DFT results

According to transition-state theory on ωB97M-V//r2SCAN+rVV10, the reaction Hf(NMe2)4 → HfC8H24N4(H)* (in which the surface's O-H bond parts, with what it took from the surface in brackets; Hf(NMe2)4 = tetrakis(dimethylamido)hafnium) at a full inhibitor layer of methanesulfonic acid (bound by MeSO3H + OH* → CH3SO3* + H2O; 4.2 per nm²) on amorphous HfO$_2$ with 6.7×10¹⁴ OH/cm² (surface cell area 1.19 nm², p = 10 Pa) (remark: not checked against measurements; a product has no bond to the surface, and might desorb; one patch of a glass that a learned potential made; other bonds change too; the product can fall back, so it assumes a further step that takes 1 s; with estimated vibrations) has a log10 of the site-normalized net reaction rate in s⁻¹ at 150 °C, with competing channels neglected of -16.0, a log10 of the site-normalized net reaction rate in s⁻¹ at 250 °C, with competing channels neglected of -16.3 and a log10 of the site-normalized net reaction rate in s⁻¹ at 350 °C, with competing channels neglected of -17.0.
According to transition-state theory on optB88-vdW//r2SCAN+rVV10, the reaction [C5H7O2]* + Ru(PhEt)(Et-chd) → [C5H7O2]Ru(PhEt)* + Et-chd (Ru(PhEt)(Et-chd) = (1-ethyl-1,4-cyclohexadiene)(ethylbenzene)ruthenium) at a full inhibitor layer of acetylacetone (enol) (bound by Hacac + NH2* → C5H7O2* + NH3; 3.4 per nm²) on a-Si$_3$N$_4$ slab terminated by NH$_2$ (4.3 nm⁻²) and NH (4.3 nm⁻²) (surface cell area 1.16 nm², p = 10 Pa) (remark: not checked against measurements; crowded by its periodic images; from a constrained structure, not a true saddle; its edge-sharing tetrahedra may be unusually reactive; one patch of a glass that a learned potential made; the products lie above the transition state; the slab has a lower form; with estimated vibrations) has a log10 of the site-normalized net reaction rate in s⁻¹ at 150 °C, with competing channels neglected of -23.0, a log10 of the site-normalized net reaction rate in s⁻¹ at 250 °C, with competing channels neglected of -18.6 and a log10 of the site-normalized net reaction rate in s⁻¹ at 350 °C, with competing channels neglected of -15.6.